amorphous B48Al29P14Si9 oxide was studied in r²SCAN+rVV10 (remark: a learned potential made the glass), where its specific heat capacity in the harmonic approximation at 100 K equals 0.296 kJ/(kg K), its specific heat capacity in the harmonic approximation at 150 K equals 0.451 kJ/(kg K), its specific heat capacity in the harmonic approximation at 200 K equals 0.588 kJ/(kg K), its specific heat capacity in the harmonic approximation at 250 K equals 0.706 kJ/(kg K), its specific heat capacity in the harmonic approximation at 300 K equals 0.807 kJ/(kg K) and its specific heat capacity in the harmonic approximation at 400 K equals 0.965 kJ/(kg K).

a-Si₀.₄Al₀.₃₈Hf₀.₂₂O₁.₈₁ was studied in r²SCAN with HSE06's shift (remark: a learned potential made the glass), where its computed optical gap E_opt from Tauc extrapolation equals 6.163 eV and its n (λ = 633 nm) equals 1.694.

a-Ge₀.₃₉Te₀.₃₃Se₀.₂₈ was studied in r²SCAN+rVV10 (remark: a learned potential made the glass; this method failed its lab check; its conductivities tend to be low), where its κAF(100 K) equals 0.133 W/(m·K), its κAF(150 K) equals 0.139 W/(m·K), its κAF(200 K) equals 0.142 W/(m·K), its κAF(250 K) equals 0.143 W/(m·K), its κAF(400 K) equals 0.145 W/(m·K) and its κAF(500 K) equals 0.145 W/(m·K).

Interstitial H in amorphous ZrSiO4 (mean over sites, Fermi level at the valence band's top, against H2 molecules) was studied in r2SCAN (remark: the same calculation in HSE06 failed its lab check; a learned potential made the glass), where its defect formation energy (q = +1) equals -2.72 eV, its defect formation energy (q = 0) equals 1.12 eV and its defect formation energy (q = -1) equals 4.00 eV.